Relaxed structures from a DFT study of the reaction RuEt(CO)2* + H2 → RuH(CO)2* + C2H6 on amorphous HfO2 with 6.7 OH per nm², carrying the product of O-H* + RuCpEt(CO)2 → O-RuEt(CO)2* + CpH

They can include metastable forms and reference structures, such as a clean host or a free molecule. Learned potentials proposed many of the starting structures, and made any amorphous part.

A slab (C4H18Hf28O65Ru), relaxed in r2SCAN+rVV10 with the first 49 atoms held:
116
Lattice="11.0452 0 0 -0.3012 10.8186 0 0 0 30" pbc="T T F"
H 3.936 6.808 6
O 4.146 7.474 6.655
H 0.503 1.544 7.021
H 2.618 3.776 7.006
O 1.034 0.885 7.479
O 1.971 3.436 7.627
H 6.892 8.544 7.691
O 1.544 9.102 7.87
O 9.528 8.735 8.066
Hf 3.057 7.979 8.209
H 4.377 10.627 8.22
O 2.018 6.307 8.3
O 4.565 9.685 8.312
O 6.901 8.256 8.61
Hf -0.088 9.996 8.558
O 10.165 4.413 8.75
Hf 2.333 1.742 8.914
O 4.261 1.958 8.916
Hf 1.026 4.792 8.981
H 6.879 6.044 8.958
O 9.872 0.572 9.287
O 6.962 5.309 9.578
O 7.57 2.533 9.751
Hf 8.725 8.243 9.782
O 1.72 0.124 9.932
Hf 5.617 9.168 10.042
O 1.548 3.061 10.13
Hf 8.717 4.309 10.109
O 3.958 7.954 10.117
Hf 5.618 2.347 10.356
O 9.403 6.454 10.39
O 10.53 9.066 10.431
O 5.564 0.263 10.567
Hf 8.797 1.012 10.78
O 7.66 9.826 10.836
O 0.983 5.385 10.872
O 5.046 4.194 10.951
O 6.887 7.56 10.973
O 9.74 2.813 11.216
Hf 6.206 5.764 11.69
O 1.466 8.172 11.661
Hf 0.732 10.249 11.7
Hf -0.152 6.857 11.828
Hf 0.517 3.438 11.92
O 7.726 4.499 11.956
O 4.279 2.08 12.061
O 6.846 1.814 12.203
Hf 3.387 7.977 12.179
O 5.192 9.052 12.168
O 9.955 0.158 12.265
O 0.98 1.477 12.34
O 4.179 6.114 12.336
O 2.794 10.172 12.543
Hf 5.152 0.301 12.64
O 10.297 5.041 12.6
Hf 7.395 8.71 12.737
Hf 4.033 3.994 12.789
O 9.417 8.091 12.789
O 2.085 3.887 13.148
O 6.756 6.89 13.468
O 6.693 10.461 13.487
Hf 7.482 3.13 13.61
O 5.786 4.276 13.622
O 0.457 9.902 13.733
O 0.401 6.869 13.925
Hf 10.786 1.059 13.988
O -0.075 3.157 14.221
O 3.024 8.105 14.244
O 8.865 1.733 14.256
O 4.422 0.156 14.52
Hf 10.222 5.16 14.584
O 8.28 4.708 14.801
Hf 10.169 8.601 14.753
O 7.968 8.778 14.821
Hf 2.263 10.088 14.758
H 5.809 4.907 14.929
O 3.21 5.188 15.005
Hf 7.916 0.141 15.138
O 1.566 1.222 15.069
O 6.571 1.879 15.086
Hf 1.847 3.307 15.134
O 3.892 2.855 15.207
Hf 7.411 6.726 15.362
Hf 1.944 6.795 15.373
O 9.637 10.526 15.397
O 9.45 6.851 15.621
O 0.748 5.053 15.826
O 5.879 5.341 15.865
O 1.006 8.6 15.874
Hf 4.947 1.333 16.113
Hf 4.196 4.547 16.733
O 3.119 10.682 16.704
O 6.238 10.698 16.682
O 6.434 7.813 16.776
H 6.144 9.749 16.919
H 5.62 7.417 17.102
H 7.583 3.359 17.215
O 2.331 3.558 17.219
O 3.085 6.436 17.164
O 5.024 2.776 17.531
H 2.522 10.741 17.456
H 1.652 4.143 17.575
H 9.207 5.211 17.707
H 7.561 5.766 18.047
H 2.961 6.822 18.034
C 7.858 3.618 18.243
C 8.332 5.05 18.349
H 8.629 2.93 18.593
O 5.002 5.045 18.635
H 5.191 5.889 19.047
Ru 6.046 3.296 19.237
H 8.632 5.314 19.365
C 6.643 1.629 19.696
O 7.026 0.585 19.994
C 6.758 3.922 20.815
O 7.194 4.318 21.806

A slab (C4H20Hf28O65Ru), relaxed in r2SCAN+rVV10 with the first 49 atoms held:
118
Lattice="11.0452 0 0 -0.3012 10.8186 0 0 0 30" pbc="T T F"
H 3.936 6.808 6
O 4.146 7.474 6.655
H 0.503 1.544 7.021
H 2.618 3.776 7.006
O 1.034 0.885 7.479
O 1.971 3.436 7.627
H 6.892 8.544 7.691
O 1.544 9.102 7.87
O 9.528 8.735 8.066
Hf 3.057 7.979 8.209
H 4.377 10.627 8.22
O 2.018 6.307 8.3
O 4.565 9.685 8.312
O 6.901 8.256 8.61
Hf -0.088 9.996 8.558
O 10.165 4.413 8.75
Hf 2.333 1.742 8.914
O 4.261 1.958 8.916
Hf 1.026 4.792 8.981
H 6.879 6.044 8.958
O 9.872 0.572 9.287
O 6.962 5.309 9.578
O 7.57 2.533 9.751
Hf 8.725 8.243 9.782
O 1.72 0.124 9.932
Hf 5.617 9.168 10.042
O 1.548 3.061 10.13
Hf 8.717 4.309 10.109
O 3.958 7.954 10.117
Hf 5.618 2.347 10.356
O 9.403 6.454 10.39
O 10.53 9.066 10.431
O 5.564 0.263 10.567
Hf 8.797 1.012 10.78
O 7.66 9.826 10.836
O 0.983 5.385 10.872
O 5.046 4.194 10.951
O 6.887 7.56 10.973
O 9.74 2.813 11.216
Hf 6.206 5.764 11.69
O 1.466 8.172 11.661
Hf 0.732 10.249 11.7
Hf -0.152 6.857 11.828
Hf 0.517 3.438 11.92
O 7.726 4.499 11.956
O 4.279 2.08 12.061
O 6.846 1.814 12.203
Hf 3.387 7.977 12.179
O 5.192 9.052 12.168
O 9.968 0.165 12.257
O 0.988 1.482 12.345
O 4.172 6.118 12.333
Hf 5.155 0.3 12.641
O 10.296 5.043 12.595
O 2.795 10.183 12.551
Hf 4.026 3.986 12.788
O 9.412 8.099 12.818
Hf 7.384 8.686 12.754
O 2.074 3.911 13.144
O 6.762 6.881 13.458
O 6.704 10.454 13.497
Hf 7.485 3.137 13.591
O 5.795 4.289 13.578
O 0.457 9.91 13.735
O 0.416 6.866 13.917
Hf 10.787 1.061 13.986
O 8.863 1.733 14.249
O -0.074 3.157 14.219
O 3.023 8.122 14.253
O 4.446 0.143 14.531
Hf 10.253 5.157 14.58
O 8.295 4.73 14.793
H 5.73 5.036 14.793
Hf 10.175 8.607 14.763
Hf 2.27 10.103 14.758
O 7.912 8.738 14.894
O 3.195 5.223 14.991
Hf 7.899 0.161 15.146
O 1.565 1.231 15.074
O 6.568 1.893 15.062
O 3.897 2.883 15.096
Hf 1.857 3.323 15.128
Hf 7.488 6.661 15.378
Hf 1.94 6.811 15.382
O 9.611 10.52 15.386
O 9.517 6.841 15.63
O 5.808 5.468 15.725
O 0.762 5.044 15.828
O 0.998 8.628 15.87
Hf 4.914 1.424 16.076
Hf 4.219 4.662 16.722
O 3.12 10.75 16.71
O 6.22 10.8 16.728
H 7.248 3.839 16.956
H 9.576 2.982 17.113
H 6.016 9.94 17.115
O 2.393 3.572 17.203
O 3.004 6.433 17.191
O 6.969 7.245 17.262
H 2.801 0.038 17.436
O 5.043 2.88 17.473
H 1.703 4.145 17.561
H 8.445 1.75 17.679
H 7.598 7.763 17.772
C 8.839 2.751 17.894
C 7.73 3.789 17.932
H 3.174 6.941 17.987
H 8.151 4.781 18.136
H 5.933 6.037 18.168
O 5.259 5.362 18.406
H 9.383 2.672 18.839
Ru 6.002 3.509 19.202
C 6.623 1.861 19.725
O 7.013 0.823 20.033
H 7.196 4.217 20.15
C 4.341 3.274 20.25
H 6.459 4.261 20.653
O 3.46 3.067 20.945

A slab (C4H18Hf28O65Ru), relaxed in r2SCAN+rVV10 with the first 49 atoms held:
116
Lattice="11.0452 0 0 -0.3012 10.8186 0 0 0 30" pbc="T T F"
H 3.936 6.808 6
O 4.146 7.474 6.655
H 0.503 1.544 7.021
H 2.618 3.776 7.006
O 1.034 0.885 7.479
O 1.971 3.436 7.627
H 6.892 8.544 7.691
O 1.544 9.102 7.87
O 9.528 8.735 8.066
Hf 3.057 7.979 8.209
H 4.377 10.627 8.22
O 2.018 6.307 8.3
O 4.565 9.685 8.312
O 6.901 8.256 8.61
Hf -0.088 9.996 8.558
O 10.165 4.413 8.75
Hf 2.333 1.742 8.914
O 4.261 1.958 8.916
Hf 1.026 4.792 8.981
H 6.879 6.044 8.958
O 9.872 0.572 9.287
O 6.962 5.309 9.578
O 7.57 2.533 9.751
Hf 8.725 8.243 9.782
O 1.72 0.124 9.932
Hf 5.617 9.168 10.042
O 1.548 3.061 10.13
Hf 8.717 4.309 10.109
O 3.958 7.954 10.117
Hf 5.618 2.347 10.356
O 9.403 6.454 10.39
O 10.53 9.066 10.431
O 5.564 0.263 10.567
Hf 8.797 1.012 10.78
O 7.66 9.826 10.836
O 0.983 5.385 10.872
O 5.046 4.194 10.951
O 6.887 7.56 10.973
O 9.74 2.813 11.216
Hf 6.206 5.764 11.69
O 1.466 8.172 11.661
Hf 0.732 10.249 11.7
Hf -0.152 6.857 11.828
Hf 0.517 3.438 11.92
O 7.726 4.499 11.956
O 4.279 2.08 12.061
O 6.846 1.814 12.203
Hf 3.387 7.977 12.179
O 5.192 9.052 12.168
O 9.967 0.166 12.259
O 0.989 1.482 12.346
O 4.174 6.119 12.335
Hf 5.152 0.301 12.641
O 10.293 5.043 12.594
O 2.793 10.185 12.551
Hf 4.029 3.984 12.796
O 9.41 8.1 12.818
Hf 7.383 8.686 12.751
O 2.074 3.924 13.141
O 6.761 6.88 13.457
O 6.706 10.455 13.489
Hf 7.485 3.136 13.593
O 5.801 4.293 13.582
O 0.457 9.911 13.735
O 0.416 6.867 13.915
Hf 10.787 1.061 13.986
O -0.072 3.156 14.213
O 8.864 1.734 14.261
O 3.023 8.123 14.252
O 4.451 0.132 14.532
Hf 10.254 5.157 14.577
O 8.298 4.724 14.808
H 5.748 5.013 14.815
Hf 10.176 8.609 14.763
Hf 2.271 10.102 14.76
O 7.905 8.739 14.896
O 3.205 5.229 14.997
Hf 7.893 0.157 15.14
O 1.562 1.23 15.075
O 6.564 1.892 15.053
O 3.893 2.876 15.063
Hf 1.859 3.32 15.121
Hf 7.488 6.661 15.37
Hf 1.94 6.81 15.38
O 9.608 10.519 15.387
O 9.516 6.842 15.624
O 5.829 5.446 15.747
O 0.763 5.044 15.822
O 0.997 8.627 15.87
Hf 4.909 1.432 16.071
O 6.531 0.004 16.735
Hf 4.215 4.668 16.734
O 3.123 10.754 16.709
H 6.024 9.976 17.149
O 2.388 3.57 17.192
O 2.989 6.437 17.195
O 6.994 7.223 17.273
H 2.812 0.045 17.442
O 5.014 2.883 17.462
H 1.7 4.148 17.545
H 7.748 4.623 17.464
H 7.603 7.792 17.75
H 3.138 6.937 18
H 8.509 3.107 18.11
H 5.908 6.064 18.175
C 7.868 3.959 18.311
O 5.239 5.384 18.414
Ru 5.981 3.525 19.2
C 7.96 4.57 19.635
C 6.557 1.868 19.73
H 7.926 5.658 19.661
O 6.927 0.819 20.034
H 8.711 4.166 20.31
C 4.46 3.428 20.378
H 6.963 4.352 20.381
O 3.639 3.382 21.178

A slab (C2H14Hf28O65Ru), relaxed in r2SCAN+rVV10 with the first 49 atoms held:
110
Lattice="11.0452 0 0 -0.3012 10.8186 0 0 0 30" pbc="T T F"
H 3.936 6.808 6
O 4.146 7.474 6.655
H 0.503 1.544 7.021
H 2.618 3.776 7.006
O 1.034 0.885 7.479
O 1.971 3.436 7.627
H 6.892 8.544 7.691
O 1.544 9.102 7.87
O 9.528 8.735 8.066
Hf 3.057 7.979 8.209
H 4.377 10.627 8.22
O 2.018 6.307 8.3
O 4.565 9.685 8.312
O 6.901 8.256 8.61
Hf -0.088 9.996 8.558
O 10.165 4.413 8.75
Hf 2.333 1.742 8.914
O 4.261 1.958 8.916
Hf 1.026 4.792 8.981
H 6.879 6.044 8.958
O 9.872 0.572 9.287
O 6.962 5.309 9.578
O 7.57 2.533 9.751
Hf 8.725 8.243 9.782
O 1.72 0.124 9.932
Hf 5.617 9.168 10.042
O 1.548 3.061 10.13
Hf 8.717 4.309 10.109
O 3.958 7.954 10.117
Hf 5.618 2.347 10.356
O 9.403 6.454 10.39
O 10.53 9.066 10.431
O 5.564 0.263 10.567
Hf 8.797 1.012 10.78
O 7.66 9.826 10.836
O 0.983 5.385 10.872
O 5.046 4.194 10.951
O 6.887 7.56 10.973
O 9.74 2.813 11.216
Hf 6.206 5.764 11.69
O 1.466 8.172 11.661
Hf 0.732 10.249 11.7
Hf -0.152 6.857 11.828
Hf 0.517 3.438 11.92
O 7.726 4.499 11.956
O 4.279 2.08 12.061
O 6.846 1.814 12.203
Hf 3.387 7.977 12.179
O 5.192 9.052 12.168
O 9.965 0.163 12.254
O 0.985 1.48 12.343
O 4.174 6.118 12.333
O 2.794 10.174 12.544
Hf 5.166 0.301 12.642
O 10.293 5.044 12.599
Hf 4.022 3.986 12.78
O 9.414 8.099 12.818
Hf 7.387 8.701 12.755
O 2.073 3.9 13.143
O 6.774 6.888 13.45
O 6.702 10.458 13.526
Hf 7.478 3.133 13.599
O 5.79 4.287 13.573
O 0.457 9.905 13.73
O 0.42 6.86 13.921
Hf 10.78 1.06 13.983
O 8.855 1.731 14.249
O -0.081 3.157 14.218
O 3.023 8.118 14.256
O 4.414 0.176 14.512
Hf 10.246 5.154 14.585
H 5.698 5.102 14.749
Hf 2.262 10.099 14.749
O 8.283 4.722 14.821
Hf 10.178 8.602 14.762
O 7.917 8.741 14.896
O 3.181 5.219 14.981
O 1.559 1.232 15.07
O 6.561 1.888 15.083
O 3.897 2.893 15.117
Hf 1.849 3.321 15.128
Hf 7.909 0.166 15.188
Hf 7.478 6.69 15.374
Hf 1.938 6.806 15.387
O 9.621 10.51 15.368
O 9.51 6.838 15.631
O 5.764 5.542 15.673
O 0.755 5.038 15.834
O 0.998 8.621 15.873
Hf 4.901 1.399 16.079
Hf 4.23 4.641 16.692
O 3.105 10.731 16.703
O 6.116 10.693 16.66
H 5.864 9.801 16.928
H 7.522 4.241 16.97
O 2.415 3.551 17.194
O 3.043 6.409 17.195
O 6.917 7.315 17.237
O 8.64 1.487 17.436
H 2.485 10.815 17.433
O 5.117 2.889 17.465
H 1.739 4.097 17.612
H 7.545 7.827 17.753
C 7.937 2.309 17.867
H 3.144 6.907 18.009
H 5.893 6.119 18.143
Ru 6.835 3.711 18.242
O 5.423 5.275 18.334
C 8.204 4.599 19.114
O 9.057 5.169 19.635
